optB86b-vdW run on CaYPt2Cd [C2] (remark: doubtful: it includes the strain energy of another functional's geometry) finished: mixing enthalpy with respect to Immm Ca2Pt2Cd and Immm Y2Pt2Cd = 0.224 meV/atom